Cu2O(021) (Cmcm), terminated by a half layer of Cu, with Cu and O beneath | r2SCAN | surface energy 0.40 J/m²
wurtzite ZnO (P63mc), Cu on Zn's site next to S on O's site | HSE06 (remark: Cu_Zn–S_O(+4) may not be converged; Cu_Zn–S_O can rearrange into a lower defect; the host may rearrange around S_O(+2)) | binding energy (positive if they attract) (Fermi level at the valence band's top) 1.21 eV
Y5Rh4Ir(100) (P4/mmm), terminated by 5 Y, with Rh4Ir beneath | r2SCAN | work function 3.53 eV
Bi2Mg4O9 (P-3c1), interstitial Bi | r²SCAN with HSE06 band edges (remark: further charges may be stable) | transition level above valence band (+1/0) 2.81 eV | transition level below conduction band (+1/0) 0.04 eV
HfZr5N5(001) (C2/m), terminated by a half layer of Zr, with ZrN beneath | r2SCAN | work function 2.96 eV
beta-Ga2O3, Cl-C pair (Cl(O)–C(O)) | HSE06 (remark: C_O–Cl_O(+5) may not be converged; the host may rearrange around C_O–Cl_O(+5)) | net spin moment (charge +5) 0 μB
Bi2Te3-type In2Te3 (R-3m), (10-11) surface, ending in Te over In and Te | r²SCAN+rVV10 | tensile surface stress averaged over directions -0.2 N/m
WTe2 (Pmn21), Ba in dilute solid solution | r²SCAN+rVV10 (remark: it replaces Te) | heat of solution at saturation 3.00 eV | change of volume 6.3 Å³ per solute atom